Computed values

LuZnPO in R3̄m, No. 166, uniaxial strain ∥ [11̄00]: -1.6% by DFT-PBEsol (remark: doubtful) => one-third of the trace of the high-frequency dielectric tensor 8.858, zero-frequency electronic refractive index (directional average) 2.976
Cu₄Zn₂Si₂Se₅S₃ in P1, No. 1, [001]–[100] shear strain: +2.25% by DFT-r2SCAN (remark: doubtful) => one-third of the trace of the high-frequency dielectric tensor 7.441, zero-frequency electronic refractive index (directional average) 2.728
BaHgSe2 in Amm2 by DFT-PBEsol (remark: doubtful) => one-third of the trace of the high-frequency dielectric tensor 8.310, zero-frequency electronic refractive index (directional average) 2.883
Mg₂ZnS₂Te in Cmc2₁, No. 36 by r2SCAN+D4 => one-third of the trace of the high-frequency dielectric tensor 4.881, zero-frequency electronic refractive index (directional average) 2.209
CsAlTe2 in C2/c by DFT-r2SCAN => one-third of the trace of the high-frequency dielectric tensor 4.311, zero-frequency electronic refractive index (directional average) 2.076
CsK₂Nb₃O₉ in P3m1, No. 156 by DFT-PBEsol => one-third of the trace of the high-frequency dielectric tensor 5.399, κl,avg (300 K) 4.704 W/m·K, basal-plane (⊥ c) lattice thermal conductivity at T = 300 K 5.012 W/m·K, c-axis component of the lattice thermal conductivity tensor at 300 K 4.087 W/m·K, average lattice thermal conductivity of the isotopically pure crystal at 300 K 4.713 W/m·K, zero-frequency electronic refractive index (directional average) 2.324
CdPbTeO₆ in P312, No. 149 by DFT-PBEsol (remark: doubtful) => one-third of the trace of the high-frequency dielectric tensor 5.170, zero-frequency electronic refractive index (directional average) 2.274
CaRhO₆I in P312, No. 149, fixed BaRhO₆I cell by DFT-PBEsol (remark: doubtful) => one-third of the trace of the high-frequency dielectric tensor 6.134, zero-frequency electronic refractive index (directional average) 2.477
Sr₂ScO₃H in I4mm, No. 107 by DFT (LDA) => one-third of the trace of the high-frequency dielectric tensor 4.186, zero-frequency electronic refractive index (directional average) 2.046, refractive index difference ne − no -0.017
AuGaSiSe₄ in I4̄, No. 82 by r2SCAN+D3(BJ) => one-third of the trace of the high-frequency dielectric tensor 7.904, zero-frequency electronic refractive index (directional average) 2.811
alpha-Si₃N₄, [0001]–[112̄0] shear strain: +4.5% by r2SCAN+D3(BJ)-ATM => one-third of the trace of the high-frequency dielectric tensor 4.027, zero-frequency electronic refractive index (directional average) 2.007 [observed: unstrained Si3N4 (amorphous): electronic permittivity 3.8; unstrained Si3N4 (α, P31c): refractive index 2.1 (single crystal)]
KHBr2 in P63/mmc by DFT-r2SCAN => one-third of the trace of the high-frequency dielectric tensor 2.288, zero-frequency electronic refractive index (directional average) 1.512, refractive index difference ne − no 0.251